Calculated properties

With r2SCAN, we obtain for tetragonal TaNb₂Ir (P4₂/mmc) a mean ε2 over 800–2500 nm (interband only, no Drude term) of 58. With r²SCAN+U, we obtain for monoclinic MgPuF₆ (C2/m) a VBM offset between the two spin channels of 1.85 eV and an absolute difference between majority- and minority-spin CBM energies of 0.98 eV. With r²SCAN+U, we obtain for monoclinic BiCu₂O₃ (C2/m) a plasma energy of 0.71 eV, an RMS Fermi velocity of 2.91 ×10⁵ m/s, a product of resistivity and mean free path of 316 ×10⁻¹⁶ Ω m², a smallest intraband plasma frequency of 0.17 eV, a ħω_p (max) of 1.19 eV and a ρλ product along the best axis of 118 ×10⁻¹⁶ Ω m². With r²SCAN+rVV10, we obtain for orthorhombic Ra₂ZnBi₂ (Ibam) a m_e*[001] of 0.40 m_0, an electron effective mass m_e* along the a direction of 0.75 m_0 and a conduction-band effective mass along b of 0.94 m_0. Calculations on monoclinic SbTeSe (C2/m) with r²SCAN+rVV10 yield a stiffness matrix element C11 of 43.2 GPa, a stiffness matrix element C12 of 9.8 GPa, a stiffness matrix element C13 of 21.9 GPa, a stiffness matrix element C22 of 59.6 GPa, a stiffness matrix element C23 of 20.0 GPa and a stiffness matrix element C33 of 31.5 GPa. Calculations on orthorhombic SrLaAuSe₂S (Cmcm) with r²SCAN+rVV10 yield a hole effective mass along [100] of 0.54 m_0, a b-axis hole effective mass of 1.1 m_0 and an effective hole mass along the crystallographic c axis of 1.4 m_0. Calculations on monoclinic Na₂SrCdF₆ (P2₁/c) with HSE06 yield a theoretical smallest direct band-gap energy E_g,dir of 6.95 eV and a theoretical E_g^SOC of 6.78 eV. Calculations on HfPt7Si2 (I4/mmm) with r2SCAN yield a volume-normalized absorption cross section of a small nanosphere in water (400–700 nm) of 9.9 μm²/μm³ and a volume-normalized absorption cross section of a small nanosphere in water (700–1350 nm) of 4.8 μm²/μm³. With r2SCAN, we obtain for Mg3Ni4Sn2 (P-3m1) a volume-normalized absorption cross section of a small nanosphere in water (400–700 nm) of 16 μm²/μm³ and a volume-normalized absorption cross section of a small nanosphere in water (700–1350 nm) of 9.1 μm²/μm³. With r2SCAN, we obtain for tetragonal MgHfNi₂Bi₂ (I-42d) a n(Hf 5d) per atom summed over filled states of 3.1, a centroid of the occupied Hf 5d PDOS (E_VBM = 0) of -2.95 eV, a n(Ni 3d) per atom summed over filled states of 9.0, a centroid of the occupied Ni 3d PDOS (E_VBM = 0) of -2.49 eV, a n(Bi 6s) per atom summed over filled states of 1.7 and a centroid of the occupied Bi 6s PDOS (E_VBM = 0) of -12.11 eV. Calculations on the 119Sn Mössbauer resonance in tetragonal LaSnSe (P4/nmm) with r²SCAN+rVV10 yield an isomer shift at Sn nuclei (CaSnO₃ or SnO₂ standard) of 2.15 mm/s, a Mössbauer quadrupole splitting of tin of 1.77 mm/s, an electric field gradient V_zz at Sn of -21.4 ×10²¹ V/m² and a tin electric field gradient (EFG) asymmetry parameter of 0.00. Calculations on orthorhombic BaCuSn₂ (Cmcm) with r2SCAN yield an incompressibility of 50 GPa. Calculations on CsRu(SO4)2 (C2/m) with HSE06 yield a theoretical smallest direct band-gap energy E_g,dir of 2.40 eV. With r2SCAN, we obtain for Pd5Ga6 (Immm) a R(450 nm) of 52 %, a R(550 nm) of 58 %, a R(633 nm) of 62 % and a R(650 nm) of 64 %. Calculations on monoclinic TlMnInBr₄ (P2₁/m) with r²SCAN+U+rVV10 shifted to the HSE06 gap yield a n(0) of 2.10, an electronic dielectric constant of 4.40, a RI at 589 nm of 2.20, a long-wavelength birefringence of 0.108, a birefringence (λ = 589 nm) of 0.127 and a V-number of 15. With HSE06, we obtain for trigonal TbNiNpO₆ (P-31c) (remark: 4f levels left out) a theoretical band-gap energy of 2.52 eV. With r²SCAN+U+rVV10, we obtain for monoclinic TlCoCrCl₆ (C2) an electron band mass of 3.30 m_0. With r2SCAN, we obtain for orthorhombic ScPt₂Cu (Pmmm) an electric field gradient V_zz at Sc of -2.55 ×10²¹ V/m², a scandium electric field gradient (EFG) asymmetry parameter of 0.35, a size of the Sc NMR quadrupolar coupling C_Q of 13.6 MHz, a highest-frequency Sc NQR line of 2.88 MHz, an electric field gradient V_zz at Cu of 3.38 ×10²¹ V/m² and a copper electric field gradient (EFG) asymmetry parameter of 0.21. Calculations on CaMgRh (Imma) with r2SCAN yield a spectral extent of optical hyperbolicity of 0.00 eV and a mean ε2 over 800–2500 nm (interband only, no Drude term) of 26. With r2SCAN, we obtain for tetragonal Ta₄NbGeB₂ (I4/mcm) an electric field gradient V_zz at B of 0.74 ×10²¹ V/m², a boron electric field gradient (EFG) asymmetry parameter of 0.27, a size of the B NMR quadrupolar coupling C_Q of 0.731 MHz and a highest-frequency B NQR line of 0.370 MHz. Calculations on the 99Ru Mössbauer resonance in tetragonal Ti₄RuBi₂ (I4/mcm) with r2SCAN yield a chemical isomer shift of Ru relative to ruthenium metal of 0.40 mm/s, an eQV_zz(Ru) of -0.34 mm/s, an electric field gradient V_zz at Ru of -4.33 ×10²¹ V/m² and a ruthenium electric field gradient (EFG) asymmetry parameter of 0.00. Calculations on monoclinic SrCu₂(SeO₃)₂Cl₂ (P2₁) with r²SCAN+U yield a n(O 2p) per atom summed over filled states of 5.0 and a centroid of the occupied O 2p PDOS (E_VBM = 0) of -2.91 eV. Calculations on rhombohedral Na₃MgIn₃Br₈ (R-3m) with r²SCAN+rVV10 yield a splitting of the top two valence bands of 0.27 eV. Calculations on orthorhombic LaYTi₂O₆ (Pmc2₁) with r²SCAN+U shifted to the HSE06 gap yield a theoretical excess of the optical onset over the energy gap of 0.14 eV, a threshold energy for direct absorption of 10 per micrometer of 2.51 eV, a direct optical absorption coefficient α at λ = 589 nm of 0.00 per μm and an ideal solar cell efficiency for a 0.5 μm thick absorber with direct absorption only of 15.4 %.